[r²SCAN] cubic YAgZn2 [Fm-3m, no. 225]: states at the Fermi level per eV per atom of its element (Y 4d) = 0.84, states at the Fermi level per eV per atom of its element (Ag 4d) = 0.079, states at the Fermi level per eV per atom of its element (Zn 3d) = 0.007
[r²SCAN] IrAuZn2 [I4/mmm]: states at the Fermi level per eV per atom of its element (Ir 5d) = 0.43, states at the Fermi level per eV per atom of its element (Au 5d) = 0.067, states at the Fermi level per eV per atom of its element (Zn 3d) = 0.009
[r2SCAN+rVV10] ScBi2 [I4/mmm]: states at the Fermi level per eV per atom of its element (Sc 3d) = 0.55, states at the Fermi level per eV per atom of its element (Bi 6s) = 0.014, states at the Fermi level per eV per atom of its element (Bi 6p) = 0.26
[r²SCAN] orthorhombic HfCo5P2 [Immm, no. 71]: states at the Fermi level per eV per atom of its element (Hf 5d) = 0.21, states at the Fermi level per eV per atom of its element (Co 3d) = 0.69, states at the Fermi level per eV per atom of its element (P 3p) = 0.075
[r²SCAN] Zn2Ga6Sn [P4/mmm]: states at the Fermi level per eV per atom of its element (Zn 3d) = 0.010, states at the Fermi level per eV per atom of its element (Ga 4s) = 0.10, states at the Fermi level per eV per atom of its element (Ga 4p) = 0.23, states at the Fermi level per eV per atom of its element (Sn 5s) = 0.045, states at the Fermi level per eV per atom of its element (Sn 5p) = 0.52
[r²SCAN] cubic MgSn3 [Pm-3m, no. 221]: states at the Fermi level per eV per atom of its element (Sn 5s) = 0.055, states at the Fermi level per eV per atom of its element (Sn 5p) = 0.31
[r2SCAN+rVV10] cubic Yb4Bi3 [I-43d, no. 220]: states at the Fermi level per eV per atom of its element (Yb 5d) = 0.11, states at the Fermi level per eV per atom of its element (Yb 4f) = 3.37, states at the Fermi level per eV per atom of its element (Bi 6s) = 0.005, states at the Fermi level per eV per atom of its element (Bi 6p) = 0.14
[r²SCAN] hexagonal La2NiAs2 [P63/mmc, no. 194]: states at the Fermi level per eV per atom of its element (La 5d) = 0.24, states at the Fermi level per eV per atom of its element (La 4f) = 0.022, states at the Fermi level per eV per atom of its element (Ni 3d) = 0.22, states at the Fermi level per eV per atom of its element (As 4s) = 0.001, states at the Fermi level per eV per atom of its element (As 4p) = 0.071
[r²SCAN] ZrVB4 [Pbam]: states at the Fermi level per eV per atom of its element (Zr 4d) = 0.29, states at the Fermi level per eV per atom of its element (V 3d) = 0.65, states at the Fermi level per eV per atom of its element (B 2p) = 0.065
[r²SCAN] monoclinic FeZr4S8 [C2/m, no. 12]: states at the Fermi level per eV per atom of its element (Fe 3d) = 0.70, states at the Fermi level per eV per atom of its element (Zr 4d) = 0.69, states at the Fermi level per eV per atom of its element (S 3p) = 0.089
[r²SCAN] tetragonal FeRh5Al4 [P4/mmm, no. 123]: states at the Fermi level per eV per atom of its element (Fe 3d) = 0.69, states at the Fermi level per eV per atom of its element (Rh 4d) = 0.26, states at the Fermi level per eV per atom of its element (Al 3p) = 0.11
[r²SCAN] hexagonal Sc3PdAl3Si2 [P-62m, no. 189]: states at the Fermi level per eV per atom of its element (Sc 3d) = 0.66, states at the Fermi level per eV per atom of its element (Pd 4d) = 0.22, states at the Fermi level per eV per atom of its element (Al 3p) = 0.23, states at the Fermi level per eV per atom of its element (Si 3p) = 0.14